First-principles data

hybrid DFT (HSE06) run on α-sodium tetrahydroaluminate(101) slab, 13.5 Å thick film finished: electron affinity = 0.88 eV
hybrid DFT (HSE06) run on α-AgVO3 (space group C2/c) finished: calculated band gap = 3.13 eV
r2SCAN-L run on lithium mercury aluminum selenide LiHg2AlSe4 (space group I-4), substitutional Zn on the Hg site (site 1 of 2), on 1 of 10 sublattice sites (remark: doubtful: it includes the strain energy of another functional's geometry) finished: substitution energy = -1.20 eV
AM05 run on Nb3Te (space group Pm-3n) finished: volume = 17.8 Å³/atom
DFT (r2SCAN) run on zinc-blende InSb (space group F-43m), Al substituting for In, 1 in 16 finished: lattice constant a = 6.529 Å, mean distance from the doped site to its 4 nearest neighbours = 2.700 Å, change in volume per atom = -1.315 %
EAM (force field) run on Ta3TiCu3 intermetallic (space group P-6m2) finished: shear modulus (Hill average) = 28.60 GPa, Young's modulus (Hill average) = 79.80 GPa, highest zone-centre vibration of the computed cell = 315.5 cm⁻¹, energy of mixing from Ta4Cu3 and Ti4Cu3 in the P6/mmm structure = 51.80 meV/atom, Poisson's ratio (Hill average) = 0.395, longitudinal speed of sound in a polycrystal = 3.687 km/s
r2SCAN+D3(BJ) run on TaPt2S2Se4 (space group Cm), two-dimensional (2D) nanosheet, 1 monolayer (remark: doubtful: the k-mesh, or the interpolation on it, may be too coarse) finished: density of states within about 0.2 eV of the Fermi level = 0.481 states/eV per atom
DFT (LDA) run on strontium molybdate(VI) (space group P21/c), (001) surface, 10.5 Å thick film finished: calculated smallest direct gap = 4.154 eV
BEEF-vdW run on scheelite-type gadolinium orthovanadate finished: net moment = 1.17 μB/atom
DFT (r2SCAN) run on HfH2Se2(110) slab (space group C2/m), 13.2 Å thick film finished: surface energy = 0.39 J/m2
DFT (r2SCAN) run on Ag5InSn intermetallic (space group P4/mmm), substitutional Ge on the Sn site, on 1 of 4 sublattice sites finished: mean distance from the doped site to its 8 nearest neighbours = 2.707 Å, change in volume per atom = -1.590 %
HSEsol run on Na3Ag2AuC6 (space group C2/m) finished: volume = 18.2 Å³/atom